Compound; Symmetry; Case; Method; Remark; Result
monoclinic ZrO₂; -; point defect V_Zr, charge -3, spin 1/2, about C1 symmetry, nucleus: Zr with 7 O at 2.06 to 2.28 Å, 4.08 Å from the atom with the most spin; r2SCAN on HSE06 geometries; "this charge is never the stable one; the isotropic part is numerically unsure by about 3 MHz; the isotropic part lacks core polarization; in a test radical the isotropic part was over 25% off the all-electron value"; isotropic ⁹¹Zr HFCC -10.3 MHz
rock-salt MgO with 1 Be for Mg in 16 formula units; -; (111) film clamped to the lattice of NbN, space group Cm, pseudocubic axes a ≤ b ≤ c; GGA-PBEsol; not checked against measurements; "lattice constant a 4.297 Å; cell parameter along the b axis 4.306 Å; c-axis lattice constant 4.306 Å; V per formula unit 19.87 Å3; largest departure of a unit-cell angle from 90° 2.4 °"
amorphous InGaZnO_x (In/Ga/Zn molar ratio 1/3/6); -; "O atom (of a hydroxyl; neighbours Ga at 2.01 Å (which has 4 O), Zn at 2.07 Å (4 O), In at 2.27 Å (5 O); H at 1.013 Å; 1.01 Å from the defect) at interstitial H (charge +1; as a hydroxyl; nearest metals Ga at 2.4 Å, In at 2.6 Å, In at 2.6 Å, Zn at 2.7 Å and Zn at 2.9 Å), broadening = 1 eV, energy calibrated to expt. ZnO peak"; r2SCAN with a full core hole; "not checked against measurements; a learned potential made the glass"; "O K-edge absorption cross section at the 1st of 2 peaks 0.98 Mb; cross section at the 2nd of 2 maxima in the O K-edge NEXAFS 1.57 Mb"
Si-C cleavage by F⁻(aq) in Si(CH₂SiH₃)₂(OH)-CH₂SiH₃ (cluster model for SiC or SiCO); -; associative pathway, 3 additional explicit waters, etchant concentration 1 mol/L; LC-ωPBE-D3(BJ)/SMD//B3LYP-D4; "this method missed its lab check; the change with temperature is unreliable"; log10 of the per-bond transition state theory rate in s⁻¹ at 80 °C in 1 M etchant -13.5
Ti₂N; P4₂/mnm; point defect Geᵢ; RPBE on r2SCAN geometries; "not checked against measurements; a lower, disordered structure isn't counted; it pushes an atom of N off its site"; Ge defect formation energy (reference: elemental bulk Ge) 3.50 eV
single Re adatom on suspended graphene containing a H-passivated divacancy, one H on each of its 4 edge atoms; -; -; RPBE on r2SCAN+rVV10 geometries; "the same calculation in r2SCAN+rVV10 missed its lab check; a second code binds it more weakly; a lower state that displaces an atom of the sheet isn't counted"; maximum binding energy over all sites, relative to the free atom (positive = bound) 2.08 eV
gas-phase reaction Sr(triaz)2 → Sr(triaz) + triaz; -; triaz: 1,3-diisopropyltriazenido; ωB97M-V//PBE0-D3(BJ); not checked against measurements; "DH_298 (bond dissociation enthalpy) 409.1 kJ mol⁻¹; Gibbs energy change on reaction at 298 K and 1 bar 351 kJ mol⁻¹; Gibbs energy change on reaction at 500 K and 1 bar 308 kJ mol⁻¹; Gibbs energy change on reaction at 700 K and 1 bar 264 kJ mol⁻¹"
CoSi₂; Fm3̄m; suspended (100)-oriented film, 0.44 nm in thickness,, 3 atomic planes thick, silicon outermost on each side; r²SCAN; -; "relaxed interlayer distance between layers 1 and 2 from the top 1.312 Å; relaxed interlayer distance between layers 2 and 3 from the top 1.312 Å"
gaseous Se(iPr)⁺; -; triplet, cation of: isopropylselenium; r2SCAN-D4//ωB97X-D3(BJ); the singlet is spin-contaminated, so the true gap is probably about twice this; singlet energy relative to the triplet (without ZPE) 0.34 eV
amorphous-phase InGaZnO₄; -; reaction Ga-O + H2 → Ga-H + H-O of one molecule with one Ga-O bond, at one 2.11 Å bond picked as typical, with the attacked Ga bonded to 5 O, and the leaving O to 1 Zn, 2 In and 1 Ga at angles of 98°, 110° and 139° to the bond; PBE0-D3(BJ) on r2SCAN+rVV10 geometries; "not checked against measurements; a learned potential made the glass; the search is unsure in glasses with a metal"; E(pre-reaction complex) − E(empty glass) − E(free molecule) 0.32 eV
diffusion of subsurface H toward the Cu(110) surface; -; 1.8 H atoms/nm², from the most stable subsurface site within 2.15 Å of the surface to the most stable surface site; BEEF-vdW on rescaled rev-vdW-DF2 geometries; -; effective barrier for the overall process, ZPE not included 0.34 eV
gaseous TeOCl; -; name: chlorooxotellurium; ωB97M-V//ωB97X-D3(BJ); "not checked against measurements; a ground state's spin is unsure"; first VDE of the corresponding monoanion 2.35 eV
surface reaction CH₂NC_ads → CH₂_ads + CN_ads at the Ni/Si-terminated (111) surface of NiSi; -; -; harmonic transition-state theory on RPBE//rev-vdW-DF2; the surface itself rearranges; "decadic logarithm of the forward rate coefficient in s⁻¹ at 200 °C -1.5; decadic logarithm of the forward rate coefficient in s⁻¹ at 300 °C 1.2; decadic logarithm of the forward rate coefficient in s⁻¹ at 400 °C 3.1; log10 of the reverse rate constant in s⁻¹ at 300 °C, per site at unit coverages -5.6"
rhombohedral Bi₂Te₃; R3̄m; point defect B_Bi, optimal growth conditions for doping, B at 0 eV and Bi at -0.67 eV on a chemical-potential scale where the pure elements are 0; r2SCAN+rVV10 with HSE06 band edges; "the defect may not keep this charge in a larger cell; not checked against measurements"; "defect formation energy of the -1 charge state for EF at the valence band edge 2.58 eV; defect formation energy of the -2 charge state for EF at the valence band edge 3.64 eV"
bare W(110); -; ordered monolayer of the phosphonic acid C4H11O3P (R-PO(OH)2 → RPO3* + H2, R = butyl), 4.72 molecules per nm², 1 per cell; r2SCAN+rVV10 on rev-vdW-DF2 geometries; not checked against measurements; "monolayer formation energy per molecule from the uncoated substrate and the vapor (negative values favorable) -3.84 eV; work function of the surface without the monolayer 5.02 eV"
amorphous InGaZnO_x (In/Ga/Zn molar ratio 3/1/2); -; In atom (bonded to 5 O at 2.07 to 2.18 Å) (the higher in coupling of 2 such), defect-free, melt-quenched sample 5; r2SCAN with semicore states; "such values missed their lab check, which had only other elements; a learned potential made the glass"; C_Q (e²qQ/h) of ¹¹⁵In 233 MHz
clean monoclinic HfO₂(1̄11) surface; -; "band of the C-H stretch of CH3 bonded to N (mixed with the symmetric C-H stretch of CH3 bonded to Si; the 2nd highest in wavenumber of 3 such; one mode per cell) at the reacting site after the step SiMe3(NMe2) → SiMe3* + NMe2*, 1.3 nm² per periodic cell"; r2SCAN+rVV10; "such values missed their lab check in r2SCAN+rVV10; the product may have lower forms"; "harmonic vibrational wavenumber ν̃ 3003 cm-1; Morse-estimated fundamental ν01 2873 cm-1; harmonic frequency ω of the deuterated analog (D for H) 2190 cm-1"
hydrogenated amorphous silicon nitride (SiN:H) with 20% H (modelled as Si44N62H26); -; one He atom, at one cell's bottleneck, in a ring of 6 Si and 6 N atoms, centred 1.65 Å from the nearest atom of the undisturbed glass, closest contact He to H 1.76 Å; rev-vdW-DF2 on r2SCAN+rVV10 geometries; "not checked against measurements; the glass is a bond-switching model"; "activation energy for permeation, from the gas phase to the top of the easiest path through the glass 1.05 eV; activation energy for diffusion, from the most stable site to the top of the easiest path through the glass 0.98 eV"
amorphous In-Ga-Zn oxide (In:Ga:Zn = 4:2:3); -; "O atom (neighbours In at 2.07 Å (which has 6 O), In at 2.08 Å (5 O), In at 2.19 Å (3 O); 3.32 Å from the defect) at an O vacancy holding one H (charge -1; as H on metal; the missing O was bonded to 3 In; nearest metals In at 1.4 Å, In at 2.1 Å, In at 2.3 Å, Zn at 2.9 Å and Zn at 3.3 Å)"; LAK on r2SCAN geometries; "such values missed their lab check; a learned potential made the glass; it may ionize in a larger cell; metals trap two of the electrons, and in HSE06 such forms are almost never as stable as charge +1; the sign means little, as η is near 1"; "¹⁷O quadrupole coupling C_Q (eQV_zz/h) -4.13 MHz; quadrupole asymmetry parameter η 0.97"
dissociation of adsorbed Al(CH₃)₂F into adsorbed Al(CH₃)₂ and F on the Al/Ir-terminated IrAl(110) surface; -; -; RPBE//rev-vdW-DF2; this method puts whole depositions too far uphill; reaction energy for separately adsorbed reactants and products 0.88 eV
reaction BC* → B* + C* on Si-terminated tetragonal MoSi2(112); -; -; optB88-vdW//rev-vdW-DF2; "not checked against measurements; the surface itself rearranges; an adsorbed atom has sunk below the surface"; reaction energy for separately adsorbed reactants and products 0.78 eV
the reaction N2H4* + F* → NH2NH* + HF* on Ru(0001); -; -; harmonic transition-state theory on optB88-vdW//rev-vdW-DF2; "the same calculation in rev-vdW-DF2 missed its lab check on barriers; a lower minimum lies just before the saddle"; "log10 of the forward reaction rate per site in s⁻¹ at unit coverages and 200 °C 9.4; log10 of the forward reaction rate per site in s⁻¹ at unit coverages and 300 °C 10.1; log10 of the forward reaction rate per site in s⁻¹ at unit coverages and 400 °C 10.6"
gas-phase reaction InH2(SiH3) → InH + SiH4; -; -; CCSD(T)//PBE0-D3(BJ); not checked against measurements; ΔH_rxn at 298 K 11.1 kJ mol⁻¹
decomposition of surface-bound MoOBr₂ to surface-bound MoBr₂ and oxygen adatom on Mo(110); -; -; rev-vdW-DF2; "the saddle has no imaginary mode on a rigid slab; the barrier may be too low, as DFT didn't follow the whole path"; "d(Mo–O) at the transition state for the bond being cleaved 2.46 Å; total net Bader charge of the adsorbed species in the TS geometry -1.73 e; ΔZPE‡ (forward) 0.00 eV"
isolated neutral Li–Na diatomic system; -; lowest-lying state found, measured from the free-atom dissociation limit; scalar-relativistic LDA; not checked against measurements; "interaction energy ΔE_int at 0.05 Å 6910.4 eV; interaction energy ΔE_int at 0.07 Å 4444.1 eV; interaction energy ΔE_int at 0.1 Å 2682.8 eV; interaction energy ΔE_int at 0.125 Å 1900.2 eV; interaction energy ΔE_int at 0.15 Å 1401.8 eV; interaction energy ΔE_int at 0.2 Å 828.3 eV"
amorphous InGaZnO_x (In/Ga/Zn molar ratio 5/1/6); -; "O atom (of a hydroxyl; neighbours Zn at 2.02 Å (which has 4 O), In at 2.13 Å (5 O), In at 2.52 Å (6 O); H at 1.014 Å; 1.01 Å from the defect) at interstitial H (charge +1; as a hydroxyl; nearest metals Zn at 2.5 Å, In at 2.5 Å, Ga at 2.6 Å, Zn at 2.7 Å and Zn at 3.0 Å)"; LAK ΔSCF on r2SCAN geometries; "a learned potential made the glass; includes a lasting rearrangement of the glass; without the cell's charged background, about 0.2 eV higher per unit of positive charge"; EB(O 1s) − ⟨EB(O 1s, defect-free film)⟩ 1.29 eV
L12 Zr₃Al; -; no grain boundaries, completely diffuse surface scattering, orientation average; r2SCAN+SOC + a Boltzmann size-effect model; "not checked against measurements; its bulk resistivity comes from a calculation that missed its lab check"; "ρ_film (5 nm, 295 K) 50.0 uOhm cm; ρ_film (10 nm, 295 K) 42.7 uOhm cm; ρ_film (20 nm, 295 K) 39.2 uOhm cm; ρ_film (50 nm, 295 K) 37.3 uOhm cm"
Ta/N co-substituted TiO₂ (α-PbO₂ type, 8 f.u., 1 Ta replacing Ti and 1 N replacing O); -; most favorable arrangement found, no external stress; HSE06 on r2SCAN+rVV10 geometries; "the same calculation in r2SCAN+rVV10 missed its lab check; these methods wrongly put other TiO2 phases below rutile; the α-PbO2-type cell's phonons weren't tested"; relative phase energy E − E(rutile) -5.1 meV per formula unit
otherwise H-covered Si(001)-2×1; -; "band of the twist of SiH2 bonded to two Si (mixed with the rock of SiH3 bonded to Si; wag of SiH2 bonded to two Si; one mode per cell) at the reacting site after the step Si2H6(g) → Si2H5* + H* (at the two atoms of one dimer (bare Si and bare Si)), 2.4 nm² cell"; r2SCAN+rVV10; the product may have lower forms; relative contribution of the named vibration to the band 51 %
ZrO₂:Cd (6.25 cat%) in the monoclinic P21/c phase with compensating V_O on 3.12% of sites; -; 0 GPa, Zr₃₀Cd₂O₆₂ quasirandom supercell, single configuration; r2SCAN+rVV10; -; "effective coordination of Cd atoms 5.8; mean bond distance of Cd to its bonded neighbours 2.255 Å; effective coordination of Zr atoms 6.5; mean bond distance of Zr to its bonded neighbours 2.136 Å; effective coordination of O atoms 3.4; mean bond distance of O to its bonded neighbours 2.142 Å"
pre-reactive complex in the gas-phase insertion reaction of RhCl(CO)₂ with SiF₂ to give Rh(SiClF₂)(CO)₂; -; singlet state; ωB97M-V//ωB97X-D3(BJ); not checked against measurements; ΔH_298 with respect to the isolated reactants -151.6 kJ mol⁻¹
AlAs; -; point defect Ge_Al, charge +1, atom: As with 1 Ge at 2.46 Å and 3 Al at 2.49 Å, 2.5 Å from the defect; r2SCAN ΔSCF; such values missed their lab check; "As 3d core-level shift relative to the perfect crystal 0.72 eV; initial-state contribution to the As 3d core-level shift relative to the perfect crystal 0.85 eV; final-state contribution to the As 3d core-level shift relative to the perfect crystal -0.13 eV"